Calculated properties

Al<sub>2</sub>BaTe<sub>4</sub> in No. 125 by HSE => computed least direct gap 2.26 eV
MnNaRb<sub>2</sub>F<sub>6</sub> in No. 139, start: r²SCAN by G₀W₀@r2SCAN => band gap by G0W0 from r2SCAN 4.84 eV, least direct gap within one spin by G0W0 from r2SCAN 4.89 eV, splitting of the conduction edge between the spins by G0W0 from r2SCAN 1.69 eV, splitting of the valence edge between the spins by G0W0 from r2SCAN 3.18 eV
Mg<sub>2</sub>Ag<sub>3</sub>SbO<sub>6</sub> in No. 167 by Kwant, on bands from HSE06 with spin-orbit coupling => peak forward tunnelling current -4.5 log₁₀ of A/cm², tunnelling resistance at zero bias 2.4 log₁₀ of Ω cm², tunnelling current at a reverse bias of 0.3 V -0.7 log₁₀ of A/cm²
Ir<sub>2</sub>Ca<sub>2</sub>Si in No. 15 by r2SCAN+rVV10 => bulk modulus 109 GPa
Bi<sub>2</sub>NiNb<sub>4</sub> in No. 140 by r²SCAN => energy of formation -0.1 eV per atom
Be<sub>2</sub>Nb (11-20) in No. 194 by r2SCAN+rVV10 => surface energy 2.9 J/m²
Sr3SbBO3 in P63/mmc by HSE => computed least direct gap 3.03 eV
In<sub>2</sub>Ni<sub>3</sub>S<sub>2</sub> in No. 166 by r2SCAN+rVV10, from the Fermi surface => mean plasma frequency 3.29 eV
In<sub>3</sub>AsP<sub>2</sub> (1 3 2) in No. 44 by r²SCAN => surface energy 0.7 J/m²
BiSb<sub>3</sub>Se<sub>6</sub> in No. 11 by r2SCAN+rVV10 => shear modulus 14 GPa, Young's modulus 37 GPa
CdIn4P4Se in R3m by Boltzmann equation in r2SCAN+rVV10 => share of the lattice thermal conductivity that is tunnelling between modes at 300 K by the Boltzmann equation in r2SCAN 0.64 %, ratio of the best direction's lattice thermal conductivity to the worst's at 300 K by the Boltzmann equation in r2SCAN 1.87, lattice thermal conductivity in its worst direction at 300 K by the Boltzmann equation in r2SCAN 7.95 W/(m K), mean width of the phonons, as a share of their frequency, at 300 K by the Boltzmann equation in r2SCAN 0.80 %, mean lattice thermal conductivity in r2SCAN with dispersion forces at 300 K 12.55 W/(m K)
SnZnPr in No. 194 by r²SCAN => width of the hyperbolic range of photon energy 0.05 eV, chroma C* 4, lightness L* 75, redness a* 3, yellowness b* -2, least plasma energy over polarisations 1.39 eV
Zr<sub>5</sub>Tm in No. 189 by r²SCAN (remark: 4f moments left out) => net moment 0.0 μB per atom
BaKPSe<sub>4</sub> in No. 62 by AMSET without the carriers' screening of phonons (r2SCAN's bands fitted to HSE06's, with spin-orbit coupling) => share of polar phonons in the pure crystal's scattering of holes at 600 K 97 %, ratio of the best axis's peak power factor with holes at 600 K by AMSET to the worst axis's at that doping 24.7, peak power factor with holes at 600 K by AMSET along the best axis 7.9 μW/(cm K²), conductivity with 10¹⁹ holes per cm³ at 600 K by AMSET 4 S/cm, mobility with 10¹⁹ holes per cm³ at 600 K by AMSET 2 cm²/(V s)
Ag<sub>3</sub>Te<sub>2</sub> in No. 113 by r²SCAN => bulk modulus 47 GPa
NbHfN in No. 129 by GGA-PBEsol => shear modulus 110 GPa, Young's modulus 284 GPa
Al<sub>2</sub>MgCa<sub>4</sub>Si<sub>3</sub>O<sub>14</sub> (1 0 0) in No. 1 by r²SCAN (remark: may be polar) => surface energy 2.1 J/m²
SrPbGeO4 in P212121 by HSE => computed least direct gap 4.87 eV, computed band gap with spin-orbit coupling 4.52 eV, density 6.46 g/cm³, energy above competing phases -4 meV/atom
Pt<sub>2</sub>KS<sub>3</sub> in No. 166 by r²SCAN => bulk modulus 37 GPa
SnRuGd in No. 129 by GGA-PBEsol => largest spin polarisation along any direction of a current that phonons alone scatter 0.00 %, size of the mean spin polarisation of a current that phonons alone scatter 0.00 %, phonon-limited resistivity at 300 K along the best direction 61.28 μΩ cm
Y3SiTe2 in Immm, (105) surface by r2SCAN+rVV10 => work function 3.3 eV
CuCd2GaTe4 in I-42m by r2SCAN+rVV10 => energy of formation -0.4 eV per atom
ZnMgTeSe in No. 160 by HSE06+D3 => volume 27 Å³ per atom
GaZnHf in No. 187 by GGA-PBEsol => computed band gap 0.0 eV
Pb<sub>3</sub>GeO<sub>8</sub> in No. 71 by hybrid HSE06, Reuss's bound at 300 K => Reuss bulk modulus at 300 K by HSE06 144.4 GPa
LaMnSbO6 in P-31c by r²SCAN => density 5.75 g/cm³, energy above competing phases -40 meV/atom, cohesive energy 5.40 eV/atom
AlGa<sub>3</sub>Sr<sub>3</sub> in No. 12 by r2SCAN+rVV10 => shear modulus 25 GPa, Young's modulus 61 GPa
Y2WO6 in P2/c by HSE => computed least direct gap 4.89 eV, computed band gap with spin-orbit coupling 4.81 eV
V<sub>2</sub>Mg<sub>3</sub>O<sub>8</sub> in No. 64 by r²SCAN => lattice thermal conductivity in its best direction at 300 K by the Boltzmann equation in r2SCAN 10.61 W/(m K)
Y3ZrN4 in Cmmm, (010) surface by r²SCAN => surface energy 1.2 J/m²
Hf<sub>4</sub>CaSr<sub>3</sub>O<sub>12</sub> in No. 6 by HSE => volume 13 Å³ per atom
Na<sub>3</sub>SbS<sub>3</sub> in No. 198 by r2SCAN+rVV10 => static permittivity 11